Crystal & Space group & Case & Theory & Surface energy of the lowest termination of (010) at the Y-rich limit [J/m²] \\
\hline
Ir$_5$Y$_6$ & Immm, No. 71 & face: (0 1 0), rich: Y & r²SCAN & 1.21 \\